First-principles data

When PbMg<sub>3</sub>(CO<sub>3</sub>)<sub>4</sub> [No. 155] is calculated with r²SCAN, the ⟨q<sub>Bader</sub>⟩(Pb) is 1.53 e, the ⟨q<sub>Bader</sub>⟩(Mg) is 1.79 e, the ⟨q<sub>Bader</sub>⟩(C) is 2.39 e and the ⟨q<sub>Bader</sub>⟩(O) is -1.37 e.

We ran r²SCAN on MnIr<sub>5</sub>Al<sub>6</sub> [No. 65] and found that its ⟨q<sub>Bader</sub>⟩(Mn) is -0.61 e, its ⟨q<sub>Bader</sub>⟩(Ir) is -2.56 e and its ⟨q<sub>Bader</sub>⟩(Al) is 2.23 e.

We ran r2SCAN+rVV10 on Cs<sub>2</sub>HfCl<sub>8</sub> [No. 12] and found that its ⟨q<sub>Bader</sub>⟩(Cs) is 0.89 e, its ⟨q<sub>Bader</sub>⟩(Hf) is 2.50 e and its ⟨q<sub>Bader</sub>⟩(Cl) is -0.54 e.

When Ca3Ni2O6 [I4/mmm] is calculated with r2SCAN+U, the ⟨q<sub>Bader</sub>⟩(Ca) is 1.59 e, the ⟨q<sub>Bader</sub>⟩(Ni) is 1.36 e and the ⟨q<sub>Bader</sub>⟩(O) is -1.25 e.

When Ce3AlS6 [Cmc21] is calculated with r²SCAN, the ⟨q<sub>Bader</sub>⟩(Ce) is 1.92 e, the ⟨q<sub>Bader</sub>⟩(Al) is 2.34 e and the ⟨q<sub>Bader</sub>⟩(S) is -1.35 e.

When Ru<sub>2</sub>GeAs [No. 26] is calculated with r²SCAN, the ⟨q<sub>Bader</sub>⟩(Ru) is -0.12 e, the ⟨q<sub>Bader</sub>⟩(Ge) is 0.31 e and the ⟨q<sub>Bader</sub>⟩(As) is -0.07 e.

We ran r²SCAN on Sc<sub>2</sub>Rh<sub>3</sub>In [No. 123] and found that its ⟨q<sub>Bader</sub>⟩(Sc) is 1.58 e, its ⟨q<sub>Bader</sub>⟩(Rh) is -1.24 e and its ⟨q<sub>Bader</sub>⟩(In) is 0.57 e.

We ran r²SCAN on Ti<sub>4</sub>FeIr<sub>3</sub> [No. 139] and found that its ⟨q<sub>Bader</sub>⟩(Ti) is 1.48 e, its ⟨q<sub>Bader</sub>⟩(Fe) is -0.48 e and its ⟨q<sub>Bader</sub>⟩(Ir) is -1.82 e.

We ran r2SCAN+U+rVV10 on Cs<sub>2</sub>TlCu<sub>2</sub>Cl<sub>6</sub> [No. 12] and found that its ⟨q<sub>Bader</sub>⟩(Cs) is 0.88 e, its ⟨q<sub>Bader</sub>⟩(Tl) is 0.95 e, its ⟨q<sub>Bader</sub>⟩(Cu) is 0.61 e and its ⟨q<sub>Bader</sub>⟩(Cl) is -0.66 e.

When Th<sub>4</sub>Pd<sub>10</sub>In<sub>21</sub> [No. 12] is calculated with r²SCAN, the ⟨q<sub>Bader</sub>⟩(Th) is 1.62 e, the ⟨q<sub>Bader</sub>⟩(Pd) is -0.95 e and the ⟨q<sub>Bader</sub>⟩(In) is 0.15 e.

We ran r2SCAN+rVV10 on Cs<sub>2</sub>HgPuCl<sub>6</sub> [No. 59] and found that its ⟨q<sub>Bader</sub>⟩(Cs) is 0.90 e, its ⟨q<sub>Bader</sub>⟩(Hg) is 0.09 e, its ⟨q<sub>Bader</sub>⟩(Pu) is 2.21 e and its ⟨q<sub>Bader</sub>⟩(Cl) is -0.68 e.

We ran r²SCAN on Sc<sub>4</sub>HfRu<sub>5</sub> [No. 123] and found that its ⟨q<sub>Bader</sub>⟩(Sc) is 1.49 e, its ⟨q<sub>Bader</sub>⟩(Hf) is 1.53 e and its ⟨q<sub>Bader</sub>⟩(Ru) is -1.50 e.

We ran r2SCAN+U on K<sub>3</sub>VF<sub>6</sub> [No. 12] and found that its ⟨q<sub>Bader</sub>⟩(K) is 0.90 e, its ⟨q<sub>Bader</sub>⟩(V) is 2.11 e and its ⟨q<sub>Bader</sub>⟩(F) is -0.80 e.

We ran r²SCAN on Nb<sub>2</sub>Rh<sub>2</sub>In [No. 127] and found that its ⟨q<sub>Bader</sub>⟩(Nb) is 1.19 e, its ⟨q<sub>Bader</sub>⟩(Rh) is -1.18 e and its ⟨q<sub>Bader</sub>⟩(In) is -0.01 e.

We ran r2SCAN+U on WO(PO<sub>4</sub>) [No. 33] and found that its ⟨q<sub>Bader</sub>⟩(W) is 3.03 e, its ⟨q<sub>Bader</sub>⟩(P) is 3.94 e and its ⟨q<sub>Bader</sub>⟩(O) is -1.39 e.

When CaSn<sub>3</sub>Te<sub>4</sub> [No. 139] is calculated with r2SCAN+rVV10, the ⟨q<sub>Bader</sub>⟩(Ca) is 1.46 e, the ⟨q<sub>Bader</sub>⟩(Sn) is 0.71 e and the ⟨q<sub>Bader</sub>⟩(Te) is -0.89 e.